At the HSE06 level, As2BGaSi4 (space group No. 82) shows a calculated Eg of 0.6 eV.